Compound, Space group, Case, experimental value, Theory, Remark, Result
L12 GaFe3, -, -, -, GGA-PBEsol, -, net magnetic moment μ 1.71 μB per atom
BiNiNO, P4/nmm, at 12 GPa, -, BLYP, -, theoretical E_g 0.00 eV
NbAsP, P2/c, -, -, GGA-PBEsol, -, heat of formation -0.68 eV per atom
lithium ruthenium oxide (LiRuO3), R-3, -, -, r2SCAN meta-GGA, doubtful: the gap is so narrow that the bands may be crossed or inverted, theoretical E_g^dir 0.066 eV
C6H12N3OP, R3m, at 2 GPa, -, MS1, -, direction-averaged hole mass m_h (harmonic mean) 1.957 m0
hafnium zirconium niobium sulfide (Hf2Zr2NbS10), P3m1, (0001) in-plane biaxial strain of +1%, -, HSE06+D3(BJ), -, density of states N(E) averaged over approximately E_F ± 0.4 eV 0.129 states/eV per atom
silver selenide (AgSe), I4/m, -, -, DFT-LDA, -, density of states N(E) averaged over approximately E_F ± 0.2 eV 0.341 states/eV per atom
Hf3VN, C2/m, -, -, GGA-PBEsol, -, V/N 16.6 Å3/atom
titanium tantalum vanadium carbide (TiTa2VC3), R3m, -, -, GGA-PBEsol, -, density of states N(E) averaged over approximately E_F ± 0.2 eV 0.618 states/eV per atom
Y-Pd-Au-Zn compound Y4PdAu2Zn, R-3m, -, -, HSE06 hybrid DFT, -, compression modulus 82 GPa
zirconium sulfide (ZrS2), P6_3mc, "+1% (0001) biaxial strain, out-of-plane dimension fixed", -, DSH, -, theoretical E_g^dir 2.729 eV
Y2S2Se, R-3m, cell parameters taken from Bi2S2Se, -, rev-vdW-DF2, -, mean nearest-neighbour (NN) spacing 2.714 Å; average distance from the Y site to its 6 nearest neighbors 2.830 Å
VTiS2Se2, P-3m1, -, -, r2SCAN+rVV10, -, C13 12.18 GPa; C33 41.81 GPa; C44 14.98 GPa; maximum local spin moment 1.258 μ_B; orbital moment m_orb of the most strongly magnetic element -0.023 μ_B; polycrystalline Poisson's ratio ν (Hill average) 0.233
magnesium titanium selenide (Mg6TiSe8), Fm-3m, -, -, PBEsol+U, -, direction-averaged hole mass m_h (harmonic mean) 0.418 m0; Voigt–Reuss–Hill shear modulus 36.59 GPa; isotropic Young's modulus in the Voigt–Reuss–Hill (VRH) scheme 90.03 GPa; C11 108.9 GPa; C12 28.96 GPa
keatite (SiO2), -, uniaxial [001] strain of +1.5%, "SiO2 (amorphous): electron mass 0.5 m_e (film, tunnelling effective mass, thermally grown thin oxide, Fowler-Nordheim tunnelling)", MVS, -, electron band mass 0.54 m0
TaNi7, C2/m, spins ferromagnetic, -, vdW-DF2, doubtful: the result may owe much to the strain of another method's geometry, maximum local spin moment 0.220 μ_B
calcium copper arsenide (CaCuAs), P6_3/mmc, -, -, rMS-RPBEl, -, density of states N(E) averaged over approximately E_F ± 0.2 eV 0.115 states/eV per atom
Ti3MoMn4, Fmmm, -, -, SevenNet-0 (machine-learned potential), -, V/N 13.3 Å3/atom
Sc3CoIn, P63/mmc, -, -, r2SCAN meta-GGA, -, theoretical E_g 0.00 eV
lithium cadmium aluminum telluride (LiCd2AlTe4), I-42m, -, -, PBE0, -, theoretical E_g^dir 2.997 eV
TiTa2SiC4, P3m1, (10-10) in-plane biaxial strain of +2%, -, N12, -, V/N 12.7 Å3/atom
potassium selenide (K2Se5), C2/m, -, -, DFT-LDA, -, electron band mass 0.45 m0
Pd10SeS7, P1, uniaxial [010] strain of -1%, -, PET-OMat-S (machine-learned potential), -, V/N 17.3 Å3/atom
SnGe, C2/m, -, -, r2SCAN meta-GGA, -, V/N 23.2 Å3/atom